Simulation summary

| Compound | Symmetry | Case | Theory | Density of states within about 0.4 eV of the Fermi level [states/eV per atom] |
|---|---|---|---|---|
| Mo₂AlC | R3m, No. 160 | B_C center, 14.3% B-doped | HSE06 | 0.376 |